Computed values

| compound | case | method | remark | eigenvalue of A(²⁹Si) closest to zero [MHz] | ²⁹Si principal hyperfine coupling constant (intermediate in magnitude) [MHz] | ²⁹Si HF tensor principal value A_ii (largest in magnitude) [MHz] |
|---|---|---|---|---|---|---|
| 4H-SiC | Au_Si defect, 4H polytype, charge -1, spin 1, on the hexagonal site of Si, about Cs symmetry, nucleus: Si with 4 C at 1.83 to 1.89 Å, 3.16 Å from the atom with the most spin, mean of 2 alike | hybrid DFT (HSE06) | the ground state is unsure; the isotropic part lacks core polarization | 8.79 | 9.00 | 9.50 |